## GeN2OPb (Cm)
PBEsol results
remark: doubtful
static permittivity: 13.6

## GeO8Zr3 (P-43m)
PBEsol results
static permittivity: 21.1

## potassium tantalum oxide (KTaO3) (R-3)
r2SCAN results
remark: doubtful: two programs disagree under PBEsol
static permittivity: 9.8
measured: KTaO3 (cubic perovskite, Pm-3m): static permittivity = 242

## Ag3S3TaTe (R3m)
PBEsol results
static permittivity: 6.1

## BeBrCl2Cs (Cc)
r²SCAN+D3(BJ) results
static permittivity: 5.2

## BiScS3 (P21/m)
PBEsol results
static permittivity: 27.1

## Al3As2Cd3SbSe3 (Cm)
r2SCAN results
static permittivity: 10.6

## CsKAuSb (Ama2)
PBEsol results
remark: doubtful
static permittivity: 13.6

## lead tetroxide (Pb3O4) (Pbam), under uniaxial strain of +1.5% in the [010] direction
r2SCAN results
static permittivity: 23.5
measured: unstrained Pb3O4 (P42/mbc): static permittivity = 17.8

## GaPSZn (R3m)
PBEsol results
static permittivity: 10.9

## F4KSc (P4/mmm)
PBEsol results
static permittivity: 16.8

## InAlO3 (R32)
PBEsol results
static permittivity: 13.4

## ordered SrSi0.5Ge0.5O3 (P21)
PBEsol results
static permittivity: 11.0

## AlO7ScSi2 (C2)
PBEsol results
static permittivity: 10.8

## Cd2P2Sr (P-3m1), using the CaCd2P2 cell parameters
PBEsol results
remark: doubtful
static permittivity: 18.9

## IrLiSnZr (F-43m)
PBEsol results
static permittivity: 27.8

## CsIrTe2 (P-3m1)
r2SCAN results
static permittivity: 12.6

## Cu2ZnHfS4 (I-42m), -0.8% biaxial strain in the (001) plane
PBEsol results
remark: doubtful
static permittivity: 11.1

## ordered In0.125Ga0.375Al0.5P (R3m)
r2SCAN results
static permittivity: 10.6

## BaSnSeO6 (P312)
r²SCAN+D3(BJ) results
static permittivity: 10.2

## ordered Cs0.5Rb0.5AuClF2 (Cm)
PBEsol results
static permittivity: 5.5

## SrCdSn2O6 (R3)
r2SCAN results
static permittivity: 18.2

## ZnHfN2 (I-42d), +2.4% biaxial strain in the (001) plane, other dimensions held
r2SCAN results
static permittivity: 12.2

## KAgF2 (R-3m)
PBEsol results
static permittivity: 4.1